Calculated properties

PtGe(101)/TaSi2(10-10) junction | r²SCAN+rVV10 | ideal work of separation: 2.98 J m⁻² | smallest cross-interface atomic separation: 2.33 Å | Φ(PtGe) − Φ(TaSi2): 0.47 eV
BaZr0.25Sn0.75O3/SrSnO3 heterojunction (substrate: BaZr0.25Sn0.75O3(001)) | a dielectric-dependent hybrid + spin-orbit coupling (remark: this method failed a lab check: barrier for electrons) | band offset CBM(SrSnO3) − CBM(BaZr0.25Sn0.75O3): -0.884 eV
Fm-3m LaSb(100) on P4/nmm NdOBr(001) | r²SCAN+rVV10 (remark: this method failed a lab check: work of separation) | ideal work of separation: 0.26 J m⁻²
TaIr3(110)/Tl2PtCl6(110) | r²SCAN+rVV10 with HSE06 band edges (remark: this method failed a lab check: a barrier's change between two metals on one substrate) | φBn: 0.27 eV | φBp: 2.30 eV
CuTe(001)/PbTe(100) junction | r²SCAN+rVV10 | smallest cross-interface atomic separation: 3.77 Å | interface dipole potential step ΔV: 0.14 eV
In0.25Al0.75As0.75Sb0.25/In0.3125Al0.4375Ga0.25As heterojunction (substrate: InP(001)) | HSE06 + spin-orbit coupling | band offset CBM(In0.3125Al0.4375Ga0.25As) − CBM(In0.25Al0.75As0.75Sb0.25): -0.402 eV | band offset VBM(In0.25Al0.75As0.75Sb0.25) − VBM(In0.3125Al0.4375Ga0.25As): 0.088 eV | calculated bandgap of In0.25Al0.75As0.75Sb0.25: 1.589 eV | calculated bandgap of In0.3125Al0.4375Ga0.25As: 1.275 eV
Pt3Zn on 6H-SiC(000-1) | r²SCAN | γ_int: -0.61 J m⁻²
Mo5Si3(110)/RuAl(110) junction | r²SCAN+rVV10 | ideal work of separation: 4.61 J m⁻² | smallest cross-interface atomic separation: 2.41 Å | Φ(Mo5Si3) − Φ(RuAl): -0.28 eV
Ni3Ge contact to GaAs(100) | r²SCAN with HSE06 band edges (remark: this method failed its lab check) | φBn: 0.61 eV | φBp: 0.61 eV
Cd3Co on amorphous HfO2 | r²SCAN (remark: a learned potential made the glass; this method failed a lab check: effective work function on HfO₂) | EWF: 3.904 eV
HfN contact to H-terminated diamond(100) | r²SCAN | γ_int: 1.66 J m⁻²
BeO(11−20) covered by NiAl(110) | r²SCAN+rVV10 (remark: this method failed a lab check: a work of adhesion's change between two substrates) | ideal work of separation: 0.37 J m⁻² | interfacial work of adhesion (bounded above by 2γ of the metal): 0.37 J m⁻² | contact angle θ: 144 deg
YZn(100)/SrSnO3(010) junction | r²SCAN+rVV10 (remark: this method failed a lab check: work of separation) | ideal work of separation: 3.99 J m⁻²
Nb2O5(100)/SiC(110) [F-43m] junction | r²SCAN+rVV10 | ideal work of separation: 2.01 J m⁻² | smallest cross-interface atomic separation: 1.44 Å | interface dipole potential step ΔV: 0.02 eV
ErSb on ZnSe(001) | r²SCAN | γ_int: -0.16 J m⁻²
substitutional C on the As site at the As-terminated Al(001)/GaAs(001) interface, 1.56×10¹⁴ cm⁻² | r²SCAN (remark: an idealized interface; this method failed its lab check on Si and Ge) | E(solute at interface) − E(solute in bulk GaAs): -0.75 eV | change in n-type Schottky barrier height (doped − undoped): 0.18 eV
Ti3AlC2(0001)/Cu2GeSe3(010) junction | r²SCAN+rVV10 (remark: this method failed a lab check: work of separation) | ideal work of separation: 3.41 J m⁻²
Hf(0001)/Al(111) junction | r²SCAN+rVV10 | ideal work of separation: 3.36 J m⁻² | smallest cross-interface atomic separation: 2.72 Å | Φ(Hf) − Φ(Al): 0.51 eV
amorphous Hf0.6Sc0.4O1.31N0.33 on 4H-SiC | r²SCAN (remark: a learned potential made the glass) | density of the dielectric: 7.274 g/cm³ | insulator's high-frequency relative permittivity ε∞: 4.749
In0.875Ga0.125As0.625P0.375/In0.875Ga0.125As0.4375P0.5625 on InP(001) | HSE06 + spin-orbit coupling | band offset CBM(In0.875Ga0.125As0.4375P0.5625) − CBM(In0.875Ga0.125As0.625P0.375): 0.098 eV | band offset VBM(In0.875Ga0.125As0.625P0.375) − VBM(In0.875Ga0.125As0.4375P0.5625): 0.112 eV | calculated bandgap of In0.875Ga0.125As0.625P0.375: 0.729 eV | calculated bandgap of In0.875Ga0.125As0.4375P0.5625: 0.939 eV
amorphous SiO2–LuTc interface | r²SCAN (remark: a learned potential made the glass) | EWF: 3.436 eV | work function Φ of the detached electrode: 2.892 eV | work of separation W_sep without relaxation: 2.910 J m⁻²
ScPt3 contact to Ge(100) | r²SCAN | γ_int: 0.21 J m⁻²
YCuO2(10-10)/Bi2O2Se(101) | r²SCAN+rVV10 with HSE06 band edges | band offset VBM(YCuO2) − VBM(Bi2O2Se): -0.56 eV
YNiSb(110)/La2O2Te(103) junction | r²SCAN+rVV10 | ideal work of separation: 0.94 J m⁻² | smallest cross-interface atomic separation: 2.23 Å | interface dipole potential step ΔV: 0.50 eV